Task: estimate the HISS result for a Li interstitial paired with a substitutional Au dopant in Si (net spin 3 μB at charge +1 and 2 μB at charge 0) (remark: the spin is unsure; such values missed their lab check).
Answer: E$_{em}$ for electron capture at q = +1 (vertical, if radiative) 0.91 eV, vertical optical ionization energy, electron to the conduction band, initial charge state 0 1.14 eV, vertical PL energy, valence band hole captured by the defect at q = 0 0.28 eV and vertical optical transition energy for hole ionization at q = +1 0.51 eV

Q: What does r²SCAN give for a Ga atom (bonded to 4 O; 3.53 Å from the defect) at an O vacancy (charge 0; the missing O was bonded to 3 In and 1 Ga; nearest metals In at 1.7 Å, In at 2.3 Å, Ga at 2.5 Å, Ga at 2.8 Å and In at 2.8 Å) in amorphous In-Ga-Zn oxide (In:Ga:Zn = 2:3:1) (remark: not checked against measurements; a learned potential made the glass; with the core hole its sign may differ)?
A: The initial-state ΔBE(Ga 1s) vs. the Ga mean in the defect-free film is 0.51 eV and the Ga 1s binding energy shift in the initial-state approximation, relative to the same atom without the defect is 0.12 eV.

Task: estimate the r2SCAN+rVV10 on rev-vdW-DF2 geometries result for an ordered monolayer of the carboxylic acid C11H5F17O2 (R-COOH → RCOO* + H*, R = 1H,1H,2H,2H-perfluorodecyl, H* on a surface anion) on bare tetragonal SrTiO3(001), TiO2-ended (3.3 molecules per nm², 1 per cell) (remark: this kind of calculation missed its lab check; such changes were mostly too negative).
Answer: coating-induced vacuum level shift without band bending 0.94 eV

Q: What does r2SCAN on PBEsol geometries give for Ir randomly substituted for Al in Al$_{3}$Sc in Pm-3m (12.0 per 100 lattice sites, or 16% of the Al sites)?
A: The approx. Sc share of PDOS(E$_{F}$) is 47 %, the approx. Al share of PDOS(E$_{F}$) is 19 % and the approx. Ir share of PDOS(E$_{F}$) is 34 %.

Task: estimate the r2SCAN+rVV10//rev-vdW-DF2 result for the reaction Si$_{3}$H$_{8}$(a) + Br(a) → SiH$_{3}$SiH$_{2}$SiH$_{2}$(a) + HBr(a) on Si-terminated (112) tetragonal MoSi$_{2}$ precovered to 6.5 Br per nm² (1.24 nm² cell) (remark: the same calculation in rev-vdW-DF2 missed its lab check on clean surfaces' barriers; the surface itself rearranges; the layer rearranges into a higher form than its reference, and a lower one may exist; the layer has a lower arrangement that the search missed; the barrier may be too high, as the path starts above the reactants' lowest state).
Answer: reverse activation energy relative to the separately adsorbed products 1.34 eV

Q: What does DD-r2SCAN give for N on O's site next to N on O's site in monoclinic HfO2 in P21/c (on the O site with 4 Hf neighbours at a mean 2.20 Å and the O site with 4 Hf neighbours at a mean 2.20 Å, net spin 0 μB at charge 0 and 1 μB at charge -1, in a metastable form at charge 0) (remark: one charge is never the lowest (negative U))?
A: The mass-weighted displacement ΔQ between charge states 0 and -1 is 4.80 amu^½ Å and the maximum displacement of any atom between the q = 0 and q = -1 geometries is 0.43 angstrom.

Task: estimate the DD-PBE0 on HSE06 geometries result for W on Hf's site next to interstitial O in HfZrO4 in Pc (polar orthorhombic phase, Hf and Zr in alternate (001) planes, charge -2, spin 1, about C1 symmetry, nucleus: Hf with 8 O at 2.07 to 2.35 Å, 3.5 Å from the atom with the most spin).
Answer: local spin population from Voronoi analysis 0.009 electrons

Task: estimate the TASK on r2SCAN+rVV10 geometries result for Sb-doped 2H-MoSe$_{2}$ (P63/mmc) with 2.08% of Se sites substituted (6.7×10²⁰ cm⁻³) (bulk layered crystal, periodic array of neutral dopants, at the undoped r2SCAN+rVV10 lattice, no spin-orbit coupling) (remark: not checked against measurements; the sampled k-points may miss some valleys).
Answer: energy difference between the valence band edge and the Fermi level (E$_{v}$ − E$_{F}$) 0.240 eV and conduction band edge energy measured from the Fermi level 1.406 eV

Q: What does RPBE//rev-vdW-DF2 give for cyclo[CH2CH2CH2CHCH] adsorbed on Al-terminated NiAl(100) (remark: the same calculation in rev-vdW-DF2 missed its lab check on binding energies)?
A: The Gibbs adsorption energy within the harmonic approximation at 200 °C and 10 Pa is 0.46 eV, the Gibbs adsorption energy within the harmonic approximation at 300 °C and 10 Pa is 0.74 eV and the Gibbs adsorption energy within the harmonic approximation at 400 °C and 10 Pa is 1.01 eV.

Task: estimate the optB88-vdW//rev-vdW-DF2 result for I transfer from adsorbed SiIOCH(CH$_{3}$)$_{2}$ to the Si/Ti-terminated C54-TiSi$_{2}$(131) surface (unit cell with a < b < c) to give SiOCH(CH$_{3}$)$_{2}$* and I* (remark: the same calculation in rev-vdW-DF2 missed its lab check; the top lies below the separated reactants or products).
Answer: intrinsic activation energy of the surface step, from the adsorbed reactant -0.01 eV

Q: What does r2SCAN on r2SCAN+rVV10 geometries give for a surface Si atom (bonded to 4 O, and to O of the adsorbate; 1.5 Å below the adsorbate-free surface's top heavy atom) beside intact adsorbed SiPh(OMe)3 on dehydrated a-SiO$_{2}$ surface carrying free OH groups (1.4 per nm²) alongside strained, exposed Si atoms (coverage 0.69 per nm²) (remark: one small patch, and a learned potential made the glass; the surface is metastable, as it has a lower form; at best metastable, as a reacted form is lower)?
A: The initial-state Bader charge of Si (no core hole) is 3.23 e and the Bader charge on core-ionised Si, counting the hole's positive charge is 3.35 e.

Q: What does HSE06 on r2SCAN geometries give for a Ga atom (neighbours O at 1.84, 1.87 and 1.87 Å; H at 1.62 Å; nearest metal Ga at 2.78 Å; 1.62 Å from the defect) at an O vacancy holding one H (charge +1; as H on metal; the missing O was bonded to 1 In and 2 Ga; nearest metals Ga at 1.9 Å, Ga at 2.1 Å, In at 2.2 Å, Ga at 3.6 Å and Ga at 3.6 Å) in amorphous indium-gallium oxide (1:5 In:Ga) (remark: such values missed their lab check; a learned potential made the glass)?
A: The gallium-71 quadrupolar coupling C_Q is -13.6 MHz and the asymmetry parameter η of the electric field gradient tensor is 0.81.

Task: estimate the r2SCAN+rVV10//rev-vdW-DF2 result for the reaction NiCl2(g) + HCHO(g) → Ni(s) + CO(g) + 2 HCl(g) (remark: this method missed its lab check, putting depositions too far uphill).
Answer: reaction energy from total electronic energies -0.61 eV, Gibbs reaction energy at 200 °C, all gases at 1 bar each -1.24 eV, Gibbs reaction energy at 300 °C, all gases at 1 bar each -1.34 eV and Gibbs reaction energy at 400 °C, all gases at 1 bar each -1.44 eV

Q: What does RPBE on rescaled rev-vdW-DF2 geometries give for atomic S on the Ni-terminated δ-Ni2Si(100) surface (axes b < a < c, 1.9 S atoms/nm², most stable site) (remark: the same calculation in rev-vdW-DF2 missed its lab check on pure metals; the clean slab may be magnetic)?
A: The E$_{ads}$(S) vs. H$_{2}$S(g) − H$_{2}$(g) (exothermic if < 0) is -1.06 eV.

Q: What does r2SCAN-D4/SMD//B3LYP-D4 give for the aqueous cleavage of the Y-O bond of Y(OH)F(H2O)-OY(OH)2(H2O) (a cluster model of Y2O3) by HF with H3O⁺ (3 further explicit waters, etchant at 1 mol/L, its parts already together, an alternative to the lowest path found, a path on which the metal first binds the new group) (remark: this method missed its lab check; the metal has fewer neighbors than in many solids, so may react far more easily than its film; the metal may hold too few waters; ωB97M-V's barriers on metals are below measured ones; forms with a further bridge, which can be much lower, were left out)?
A: The free energy of activation ΔG$_{act}$ (25 °C, max. rise from reactants or any prior minimum) is 51.1 kJ/mol.

Task: estimate the RPBE//rev-vdW-DF2 result for the reaction HfCpCl2* → HfCpCl* + Cl* on Si-terminated HfSi(210) (axes b < c < a).
Answer: intrinsic activation energy of the surface step, from the adsorbed reactant 0.76 eV